r2SCAN+rVV10 predicts that the band of the Ge-H stretch of GeH bonded to three Si (one mode per cell) at the reacting site after the step AsH3(g) → AsH2* + H* (at neighbouring atoms of two dimers in one row (bare Ge and bare Ge)) on bare Si(001) slab with the (2×1) reconstruction (lateral cell size 2.4 nm²) (remark: the product may have lower forms) has a harmonic wavenumber of 2090 cm-1, an anharmonic wavenumber (Morse estimate) of 2009 cm-1 and a harmonic wavenumber with D in place of H of 1488 cm-1.
PBEsol at r2SCAN's lattice predicts that boron substituting for silicon adjacent to fluorine substituting for oxygen in α-quartz SiO2 (charge 0, C1 symmetry, local vibrational mode: the 3rd highest of 5, in a phonon gap) (remark: its lab check passed, but had no case like this) has a harmonic wavenumber of 916 cm-1.
r2SCAN+rVV10 gives the band of the Ga-H stretch of GaH bonded to three N (9 modes per cell) on GaN(0001), with H on three in four of the top Ga atoms (lateral cell size 1.0 nm²) (remark: the slab has an unscreened polarization field) a harmonic wavenumber (intensity-weighted mean) of 2015 cm-1, an anharmonic wavenumber (Morse estimate) of 1946 cm-1 and a harmonic wavenumber with D in place of H of 1435 cm-1.
r2SCAN+rVV10 gives a loss peak (mostly the scissor of NH2 bonded to Si) in the infrared difference spectrum (after less before, reacting groups only, field normal to the surface, 20 cm-1 line width) of the step N-H* + SiMe3Cl → N-SiMe3* + HCl on β-Si3N4(0001) with NH2 and NH coverages of 6.0 and 6.0 nm⁻² (lateral cell size 1.5 nm²) (remark: such values missed their lab check in r2SCAN+rVV10; the product may have lower forms) a harmonic wavenumber of 1529 cm-1.
rev-vdW-DF2 predicts that the band of the rock of CH2 bonded to C and N (mixed with the rock of CH3 bonded to C; the lower in wavenumber of 2 such; 2 modes per cell) at the reacting site after the step O-H* + Hf(NEtMe)4 → O-Hf(NEtMe)3* + HNEtMe on (2×1)-reconstructed Ge(100) surface with each dimer capped by one OH and one H and all OH on the same side of the row (lateral cell size 1.3 nm²) (remark: the product may have lower forms) has a harmonic wavenumber (intensity-weighted mean) of 774 cm-1.
RPBE at r2SCAN's lattice predicts that carbon substituting for oxygen adjacent to tantalum substituting for hafnium in monoclinic HfO2 [P21/c] (charge +3, at a 3-fold site of O, C1 symmetry, local vibrational mode: the only one, mainly a stretch of Ta-C) (remark: its lab check passed, but had no case like this; the structure may be metastable in r2SCAN) has a harmonic wavenumber of 909 cm-1.
DFT-r2SCAN predicts that niobium substituting for zirconium adjacent to hydrogen at an interstitial site in monoclinic ZrO2 (charge -1, C1 symmetry, local vibrational mode: the 3rd highest of 3) has a harmonic wavenumber of 957 cm-1 and a harmonic wavenumber (¹⁸O in place of ¹⁶O at a nearby O) of 953 cm-1.
PBEsol at r2SCAN's lattice gives nitrogen at an interstitial site in sapphire (Al2O3) (charge -1, C1 symmetry, local vibrational mode: the 2nd highest of 2) (remark: its lab check passed, but had no case like this; may lie within the host's longitudinal optical band) a harmonic wavenumber of 886 cm-1.
RPBE at r2SCAN's lattice predicts that a carbon self-interstitial adjacent to hydrogen at an interstitial site in cubic diamond (C) (charge +1, Cs symmetry, local vibrational mode: the 2nd highest of 6 found about its light atoms) has a harmonic wavenumber of 1852 cm-1.